First-principles data

1. Au1 Pd1 Zr4 in Cmmm, No. 65: r²SCAN field gradient Vzz (Pd) -7.07 ×10²¹ V/m², field gradient's asymmetry (Pd) 0.09, quadrupole coupling size (Pd) 113 MHz, highest NQR line (Pd) 33.8 MHz
2. Cs3SbO3 in P213: r²SCAN+rVV10 field gradient Vzz (Sb) -26.5 ×10²¹ V/m², field gradient's asymmetry (Sb) 0.00, quadrupole coupling size (Sb) 348 MHz, highest NQR line (Sb) 105 MHz, field gradient Vzz (O) 7.92 ×10²¹ V/m², field gradient's asymmetry (O) 0.15
3. NaLaP2Se6 in P-1: r²SCAN+rVV10 field gradient Vzz (Na) 0.75 ×10²¹ V/m², field gradient's asymmetry (Na) 0.73, quadrupole coupling size (Na) 1.88 MHz, highest NQR line (Na) 1.02 MHz, field gradient Vzz (La) 3.10 ×10²¹ V/m², field gradient's asymmetry (La) 0.86
4. Ca1 Cu1 Rh1 in Imma, No. 74: r²SCAN field gradient Vzz (Ca) -0.69 ×10²¹ V/m², field gradient's asymmetry (Ca) 0.61, quadrupole coupling size (Ca) 0.677 MHz, highest NQR line (Ca) 0.139 MHz, field gradient Vzz (Rh) -7.80 ×10²¹ V/m², field gradient's asymmetry (Rh) 0.10
5. Ba2 Ni1 Sn6 in P-3m1, No. 164: r²SCAN field gradient Vzz (Ba) 0.43 ×10²¹ V/m², field gradient's asymmetry (Ba) 0.00, quadrupole coupling size (Ba) 2.46 MHz, highest NQR line (Ba) 1.23 MHz, field gradient Vzz (Ni) -2.32 ×10²¹ V/m², field gradient's asymmetry (Ni) 0.00
6. B2 C1 Pt2 Y1 in I4/mmm, No. 139: r²SCAN field gradient Vzz (C) -2.90 ×10²¹ V/m², field gradient's asymmetry (C) 0.00
7. TiRh5As in P4/mmm: r²SCAN field gradient Vzz (Ti) -1.02 ×10²¹ V/m², field gradient's asymmetry (Ti) 0.00, quadrupole coupling size (Ti) 6.09 MHz, highest NQR line (Ti) 1.30 MHz, field gradient Vzz (As) 4.62 ×10²¹ V/m², field gradient's asymmetry (As) 0.00
8. Ba2 Ce2 O5 in C2/m, No. 12: r²SCAN+U field gradient Vzz (Ba) 5.49 ×10²¹ V/m², field gradient's asymmetry (Ba) 0.46, quadrupole coupling size (Ba) 31.4 MHz, highest NQR line (Ba) 16.2 MHz
9. Ge2 In3 Y3 Zn1 in P-62m, No. 189: r²SCAN field gradient Vzz (In) -5.07 ×10²¹ V/m², field gradient's asymmetry (In) 0.50, quadrupole coupling size (In) 94.7 MHz, highest NQR line (In) 15.5 MHz, field gradient Vzz (Ge) -9.97 ×10²¹ V/m², field gradient's asymmetry (Ge) 0.00
10. RbSnSbSe3 in P21/m: r²SCAN+rVV10 field gradient Vzz (Sb) -3.88 ×10²¹ V/m², field gradient's asymmetry (Sb) 0.08, quadrupole coupling size (Sb) 50.9 MHz, highest NQR line (Sb) 15.3 MHz
11. LuNb6Cl18 in R-3: r²SCAN+rVV10 field gradient Vzz (Lu) -1.53 ×10²¹ V/m², field gradient's asymmetry (Lu) 0.00, quadrupole coupling size (Lu) 129 MHz, highest NQR line (Lu) 27.6 MHz, field gradient Vzz (Nb) -6.83 ×10²¹ V/m², field gradient's asymmetry (Nb) 0.02
12. TiRuRhSb in I-4m2: r²SCAN field gradient Vzz (Ti) -2.25 ×10²¹ V/m², field gradient's asymmetry (Ti) 0.00, quadrupole coupling size (Ti) 13.4 MHz, highest NQR line (Ti) 2.87 MHz, field gradient Vzz (Ru) -2.22 ×10²¹ V/m², field gradient's asymmetry (Ru) 0.00
13. Cs2U2O5F2 in C2/m: r²SCAN+U field gradient Vzz (Cs) 2.46 ×10²¹ V/m², field gradient's asymmetry (Cs) 0.32, quadrupole coupling size (Cs) 0.204 MHz, highest NQR line (Cs) 0.043 MHz, field gradient Vzz (F) 3.32 ×10²¹ V/m², field gradient's asymmetry (F) 0.22
14. Y5Al2Sn in I4/mcm: r²SCAN field gradient Vzz (Al) -1.11 ×10²¹ V/m², field gradient's asymmetry (Al) 0.95, quadrupole coupling size (Al) 3.93 MHz, highest NQR line (Al) 1.05 MHz, field gradient Vzz (Sn) 1.39 ×10²¹ V/m², field gradient's asymmetry (Sn) 0.00
15. spinel CdGa2O4: r²SCAN field gradient Vzz (Cd) 0.00 ×10²¹ V/m², field gradient Vzz (Ga) -3.84 ×10²¹ V/m², field gradient's asymmetry (Ga) 0.00, quadrupole coupling size (Ga) 15.9 MHz, highest NQR line (Ga) 7.93 MHz, field gradient Vzz (O) -0.96 ×10²¹ V/m²
16. YScPt6 in P4/mmm: r²SCAN field gradient Vzz (Y) 0.39 ×10²¹ V/m², field gradient's asymmetry (Y) 0.00, field gradient Vzz (Sc) -0.29 ×10²¹ V/m², field gradient's asymmetry (Sc) 0.00, quadrupole coupling size (Sc) 1.55 MHz, highest NQR line (Sc) 0.332 MHz
17. Ac4 N2 S1 Se2 in C2/m, No. 12: r²SCAN+rVV10 field gradient Vzz (S) -1.33 ×10²¹ V/m², field gradient's asymmetry (S) 0.55, quadrupole coupling size (S) 2.23 MHz, highest NQR line (S) 1.17 MHz
18. LaY(PO4)2 in P-3m1: r²SCAN field gradient Vzz (La) -19.9 ×10²¹ V/m², field gradient's asymmetry (La) 0.00, quadrupole coupling size (La) 99.3 MHz, highest NQR line (La) 21.3 MHz, field gradient Vzz (Y) -12.6 ×10²¹ V/m², field gradient's asymmetry (Y) 0.00
19. Al1 Ge1 Sr1 Zn2 in Imm2, No. 44: r²SCAN field gradient Vzz (Sr) 2.21 ×10²¹ V/m², field gradient's asymmetry (Sr) 0.07, quadrupole coupling size (Sr) 16.3 MHz, highest NQR line (Sr) 2.72 MHz, field gradient Vzz (Al) -1.85 ×10²¹ V/m², field gradient's asymmetry (Al) 0.50
20. La2AgTe4 in P21/m: r²SCAN+rVV10 field gradient Vzz (Ag) 5.64 ×10²¹ V/m², field gradient's asymmetry (Ag) 0.37
21. Ac1 O6 Tl1 U1 in P-31c, No. 163: r²SCAN field gradient Vzz (Tl) 10.2 ×10²¹ V/m², field gradient's asymmetry (Tl) 0.00, field gradient Vzz (Ac) -10.3 ×10²¹ V/m², field gradient's asymmetry (Ac) 0.00, field gradient Vzz (U) 2.95 ×10²¹ V/m², field gradient's asymmetry (U) 0.00
22. Bi2 O8 W1 Y1 in Cmmm, No. 65: r²SCAN field gradient Vzz (Y) 12.7 ×10²¹ V/m², field gradient's asymmetry (Y) 0.30, field gradient Vzz (Bi) -20.7 ×10²¹ V/m², field gradient's asymmetry (Bi) 0.50, quadrupole coupling size (Bi) 211 MHz, highest NQR line (Bi) 34.4 MHz
23. PtSn(NH3)4Cl6 in Cmce: r²SCAN+rVV10 field gradient Vzz (Sn) -3.14 ×10²¹ V/m², field gradient's asymmetry (Sn) 0.09, field gradient Vzz (N) -2.69 ×10²¹ V/m², field gradient's asymmetry (N) 0.09, quadrupole coupling size (N) 1.33 MHz, highest NQR line (N) 1.02 MHz
24. C15 GdNi2: r²SCAN field gradient Vzz (Gd) 0.00 ×10²¹ V/m², field gradient Vzz (Ni) -3.42 ×10²¹ V/m², field gradient's asymmetry (Ni) 0.00, quadrupole coupling size (Ni) 13.4 MHz, highest NQR line (Ni) 6.70 MHz